Computed values

Crystal, Symmetry, Functional, Bulk modulus B [GPa]
monoclinic Sr3Be2O5, "P21/c, #14", r2SCAN, 60.4